Relaxed structures from a DFT study of Na on Ca's site next to a vacancy of F in CaF2 (Fm-3m)

They can include metastable forms and reference structures, such as a clean host or a free molecule. Learned potentials proposed many of the starting structures, and made any amorphous part.

A periodic cell (Ca39F79Na), relaxed in r2SCAN:
119
Lattice="-5.4383 8.1575 8.1575 -8.1575 8.1575 -5.4383 -8.1575 -5.4383 8.1575" pbc="T T T"
F -6.796 6.798 -1.625
F -4.1 4.104 -1.386
F -9.5 9.483 -1.367
F -6.83 4.071 -1.348
F -9.529 6.766 -1.319
Ca -2.709 2.71 -0.009
Ca -10.911 5.43 0.03
Ca -5.43 5.436 -0.025
Ca -8.163 8.156 -0.02
Ca -10.875 10.839 -0.039
F -6.796 6.793 1.249
F -4.089 4.085 1.34
F -9.512 9.498 1.346
F -12.212 12.183 1.341
F -6.807 1.36 1.367
F -4.099 1.361 1.355
F -1.412 1.405 1.372
F -12.238 4.052 1.386
F -9.522 4.071 1.373
F -6.797 4.083 1.357
F -12.253 6.777 1.371
F -9.519 6.794 1.368
F -12.236 9.495 1.355
Ca -8.163 -0.002 2.73
Ca -2.677 -0.006 2.677
Ca -10.889 2.725 2.716
Ca -5.438 2.722 2.72
Ca -13.636 5.395 2.718
Ca -8.149 5.44 2.713
Ca -10.879 8.158 2.717
Ca -13.606 10.88 2.705
F -6.788 6.801 4.014
F -6.798 -1.358 4.078
F -4.071 -1.365 4.078
F -4.08 1.344 4.062
F -12.484 1.367 4.072
F -9.604 1.366 4.082
F -6.829 1.364 4.082
F -14.915 3.935 4.11
F -12.189 4.108 4.101
F -9.503 4.083 4.077
F -6.79 4.087 4.09
F -4.076 4.075 4.075
F -14.957 6.747 4.072
F -12.236 6.83 4.08
F -9.507 6.808 4.075
F -14.957 9.488 4.076
F -9.529 9.529 4.069
F -12.24 9.607 4.074
F -14.963 12.181 4.101
F -12.238 12.486 4.073
F -14.814 14.913 4.109
Ca -10.896 0.003 5.44
Ca -5.443 -0.01 5.435
Ca -8.157 2.736 5.443
Ca -16.315 5.386 5.391
Ca -10.839 5.481 5.443
Ca -13.597 8.154 5.43
Ca -8.142 8.176 5.44
Ca -10.878 10.899 5.437
Ca -13.511 2.843 5.514
Ca -5.438 5.468 5.471
Ca -16.347 10.848 5.452
Ca -13.716 13.511 5.515
F -6.779 -4.028 6.745
F -6.843 6.778 6.725
F -9.537 -1.314 6.788
F -6.809 -1.337 6.801
F -12.222 1.398 6.812
F -9.517 1.382 6.792
F -6.795 1.374 6.796
F -14.93 4.087 6.833
F -12.188 4.128 6.825
F -9.487 4.106 6.806
F -6.776 4.076 6.813
F -17.667 6.765 6.772
F -14.947 6.785 6.78
F -12.237 6.816 6.8
F -9.524 6.826 6.807
F -17.689 9.494 6.805
F -14.958 9.505 6.794
F -12.251 9.526 6.79
F -9.558 9.543 6.787
F -17.694 12.219 6.823
F -15.002 12.196 6.837
Ca -8.161 -0.003 8.15
Ca -16.296 8.136 8.121
Ca -10.841 2.741 8.177
Ca -13.582 5.464 8.175
Ca -8.102 5.48 8.155
Ca -10.872 8.171 8.158
Ca -19.077 10.871 8.202
Ca -13.602 10.854 8.18
F -9.514 -1.34 9.506
F -12.234 1.358 9.521
F -9.521 1.364 9.519
F -14.948 4.069 9.505
F -12.225 4.085 9.511
F -9.498 4.092 9.531
F -17.64 6.752 9.465
F -14.942 6.797 9.516
F -12.217 6.808 9.527
F -9.47 6.801 9.513
F -17.63 9.489 9.503
F -14.953 9.508 9.524
F -20.357 9.473 9.649
Ca -18.955 8.074 10.751
Ca -10.88 -0.014 10.877
Ca -13.584 2.719 10.864
Ca -16.294 5.412 10.869
Ca -10.865 5.439 10.886
F -14.949 4.075 12.198
F -12.24 4.071 12.21
F -17.665 6.793 12.201
F -14.966 6.807 12.232
F -12.238 1.356 12.273
Ca -13.603 5.43 13.603
F -15.03 4.157 14.88
Na -13.705 2.828 16.197

A periodic cell (Ca39F79Na, charge -1, net moment 1 μB), relaxed in r2SCAN:
119
Lattice="-5.4383 8.1575 8.1575 -8.1575 8.1575 -5.4383 -8.1575 -5.4383 8.1575" pbc="T T T"
F -6.805 4.075 -1.355
F -4.079 4.081 -1.364
F -6.803 6.804 -1.353
F -9.52 6.793 -1.326
F -9.513 9.51 -1.336
Ca -8.16 2.72 -0.001
Ca -2.7 2.701 -0.002
Ca -10.881 5.436 0.005
Ca -5.435 5.441 -0.014
Ca -8.16 8.155 0.002
Ca -10.876 10.871 -0.004
F -6.808 1.363 1.364
F -4.107 1.361 1.358
F -1.415 1.413 1.399
F -12.211 4.069 1.364
F -9.502 4.079 1.363
F -6.792 4.08 1.359
F -4.079 4.083 1.357
F -12.238 6.787 1.362
F -9.517 6.793 1.377
F -6.795 6.795 1.352
F -12.234 9.498 1.361
F -9.52 9.509 1.373
F -12.233 12.201 1.358
Ca -8.158 -0.004 2.725
Ca -2.69 0 2.692
Ca -10.87 2.719 2.717
Ca -5.43 2.723 2.721
Ca -13.624 5.403 2.718
Ca -8.146 5.442 2.726
Ca -10.879 8.147 2.728
Ca -13.596 10.873 2.719
F -6.797 -1.359 4.079
F -4.076 -1.361 4.077
F -12.219 1.366 4.068
F -9.505 1.361 4.08
F -6.793 1.36 4.079
F -4.076 1.359 4.078
F -14.907 4.108 4.125
F -12.201 4.079 4.079
F -9.501 4.08 4.079
F -6.79 4.082 4.082
F -4.076 4.082 4.08
F -14.961 6.811 4.072
F -12.24 6.793 4.082
F -9.513 6.796 4.086
F -6.793 6.804 4.055
F -14.96 9.514 4.08
F -12.239 9.508 4.081
F -9.521 9.517 4.084
F -14.959 12.208 4.082
F -12.244 12.221 4.072
F -14.988 14.909 4.13
Ca -10.882 0.004 5.436
Ca -5.434 -0.008 5.438
Ca -13.606 2.731 5.422
Ca -8.147 2.728 5.442
Ca -16.318 5.405 5.407
Ca -10.872 5.443 5.44
Ca -13.606 8.149 5.433
Ca -16.324 10.881 5.441
Ca -10.88 10.882 5.437
Ca -13.609 13.607 5.426
Ca -8.16 -2.74 5.46
Ca -5.435 5.468 5.47
Ca -8.137 8.162 5.463
F -6.758 -4.029 6.743
F -6.849 6.761 6.747
F -9.518 -1.327 6.796
F -6.801 -1.336 6.799
F -12.229 1.37 6.796
F -9.515 1.377 6.794
F -6.795 1.361 6.794
F -14.954 4.078 6.823
F -12.227 4.093 6.8
F -9.507 4.09 6.796
F -6.79 4.061 6.804
F -17.677 6.791 6.789
F -14.961 6.794 6.793
F -12.25 6.803 6.798
F -9.545 6.807 6.804
F -17.68 9.514 6.796
F -14.962 9.513 6.797
F -12.254 9.518 6.796
F -9.55 9.521 6.802
F -17.683 12.236 6.802
F -14.968 12.226 6.808
Ca -16.321 8.151 8.15
Ca -8.159 0.005 8.154
Ca -10.871 2.733 8.151
Ca -13.603 5.439 8.153
Ca -8.125 5.472 8.159
Ca -10.885 8.161 8.159
Ca -19.062 10.875 8.187
F -9.516 -1.33 9.51
F -12.234 1.364 9.503
F -9.52 1.376 9.514
F -14.958 4.08 9.517
F -12.237 4.083 9.505
F -9.517 4.089 9.518
F -17.666 6.784 9.505
F -14.957 6.798 9.517
F -12.248 6.799 9.518
F -9.539 6.806 9.515
F -20.342 9.466 9.483
F -17.642 9.511 9.512
F -14.946 9.512 9.514
Ca -10.878 0.001 10.875
Ca -13.594 2.72 10.871
Ca -16.317 5.435 10.881
Ca -10.876 5.44 10.877
Ca -19.044 8.167 10.863
F -12.24 1.364 12.214
F -14.955 4.077 12.212
F -12.241 4.078 12.207
F -17.673 6.795 12.23
F -14.958 6.8 12.235
F -15.011 4.136 14.904
Na -13.637 2.761 16.273
